DFT results

TiVSiGe (Cm) / DFT-PBE / electronic density of states near the Fermi level (within about 0.4 eV) 0.671 states/eV per atom
ordered W<sub>0.5</sub>Mo<sub>0.5</sub>Te<sub>2</sub> (P2<sub>1</sub>/m, no. 11), Sb<sub>Te</sub> center (site 1 of 4), 6.25% Sb / PBE+rVV10L / electronic density of states near the Fermi level (within about 0.4 eV) 0.326 states/eV per atom
AgSn2 (Fm-3m), Al substituting for Sn, 1 in 16 / DFT-PBEsol (remark: doubtful) / electronic density of states near the Fermi level (within about 0.4 eV) 0.473 states/eV per atom
TaMoS<sub>2</sub>Se<sub>2</sub> (P-6m2, no. 187) / DFT (LDA) / electronic density of states near the Fermi level (within about 0.4 eV) 0.454 states/eV per atom
rock-salt vanadium carbide, Zr<sub>V</sub> center, 1 in 16 / optB88-vdW / electronic density of states near the Fermi level (within about 0.4 eV) 0.558 states/eV per atom
magnesium osmium oxide (MgOsO<sub>3</sub>) (R-3c, no. 167) / AM05 / electronic density of states near the Fermi level (within about 0.4 eV) 0.539 states/eV per atom
platinum telluride (PtTe) (R-3m, no. 166), neutral Te<sub>Pt</sub> center, 28-atom cell / DFT-PBE / electronic density of states near the Fermi level (within about 0.4 eV) 0.504 states/eV per atom
ordered TiTa<sub>0.5</sub>Nb<sub>0.5</sub>Ru<sub>2</sub> (P4/mmm, no. 123) / rSCAN (remark: doubtful) / electronic density of states near the Fermi level (within about 0.4 eV) 0.757 states/eV per atom
MoS<sub>3</sub> (molybdenum trisulfide) (Imma, no. 74), neutral V<sub>Mo</sub> center, 32-atom cell / DFT-PBEsol / electronic density of states near the Fermi level (within about 0.4 eV) 0.579 states/eV per atom
titanium molybdenum iridium oxide (TiMo<sub>2</sub>IrO<sub>8</sub>) (P2/m, no. 10) / DFT-PBE (remark: doubtful) / electronic density of states near the Fermi level (within about 0.4 eV) 0.416 states/eV per atom / maximum local spin moment 1.277 μ_B
Ta<sub>4</sub>W<sub>2</sub>CN<sub>5</sub> (Pm, no. 6), O<sub>N</sub> center (site 5 of 5), 1 in 10 / DFT (r2SCAN) / electronic density of states near the Fermi level (within about 0.4 eV) 0.320 states/eV per atom
NbAsP (Cm, no. 8) / DFT-PBE / electronic density of states near the Fermi level (within about 0.4 eV) 0.161 states/eV per atom
Hf-Pd-Al compound HfPdAl (F-43m, no. 216) / DFT-PBEsol (remark: doubtful) / electronic density of states near the Fermi level (within about 0.4 eV) 1.124 states/eV per atom
Fe-Pt-Pd compound Fe<sub>6</sub>PtPd (P4/mmm, no. 123), Ni<sub>Fe</sub> center (site 2 of 2), 1 in 24 / DFT (r2SCAN) / electronic density of states near the Fermi level (within about 0.4 eV) 0.773 states/eV per atom / electron spin polarization in an energy window around E<sub>F</sub> -68.56 % / M<sub>tot</sub> per cell 70.48 μ_B / maximum local spin moment 3.039 μ_B
Hf2Se3Te (P3m1), As substituting for Se (site 2 of 3), 1 in 12 / vdW-DF2 / electronic density of states near the Fermi level (within about 0.4 eV) 0.214 states/eV per atom
manganese nickel phosphide (MnNiP) (P-62m, no. 189), Cu<sub>Ni</sub> center, 16.7% Cu / DFT (r2SCAN) / electronic density of states near the Fermi level (within about 0.4 eV) 0.581 states/eV per atom / M<sub>tot</sub> per cell 17.06 μ_B / maximum local spin moment 2.981 μ_B
TiBiAl2O6 (R3) / optB88-vdW / electronic density of states near the Fermi level (within about 0.4 eV) 0.353 states/eV per atom / electron spin polarization in an energy window around E<sub>F</sub> 94.67 % / maximum local spin moment 0.828 μ_B
CrSi<sub>2</sub> (chromium disilicide) (I4/mmm, no. 139), Re<sub>Cr</sub> center, 1 in 9 / DFT-PBE / electronic density of states near the Fermi level (within about 0.4 eV) 0.161 states/eV per atom
gamma-molybdenum monocarbide, neutral V<sub>C</sub> center, 36-atom cell / DFT (r2SCAN) / electronic density of states near the Fermi level (within about 0.4 eV) 0.241 states/eV per atom
ordered W<sub>0.25</sub>Mo<sub>0.75</sub>STe (Pm, no. 6) / DFT (r2SCAN) (remark: doubtful: the average over energy may be far from the value at the Fermi level itself, and can even change the other way) / electronic density of states near the Fermi level (within about 0.4 eV) 0.311 states/eV per atom
NbMoS<sub>2</sub>Se<sub>2</sub> (P-6m2, no. 187), Bi<sub>Mo</sub> center, 1 in 4 / PBE+D3(BJ) (remark: doubtful) / electronic density of states near the Fermi level (within about 0.4 eV) 0.605 states/eV per atom
δ′-NbN (P63/mmc) / vdW-DF-C09 / electronic density of states near the Fermi level (within about 0.4 eV) 0.207 states/eV per atom
AlB2-type yttrium diboride (P6/mmm, no. 191) / PW91 / electronic density of states near the Fermi level (within about 0.4 eV) 0.335 states/eV per atom
alpha-titanium, Mo<sub>Ti</sub> center, 1 in 36 / DFT-PBE / electronic density of states near the Fermi level (within about 0.4 eV) 1.303 states/eV per atom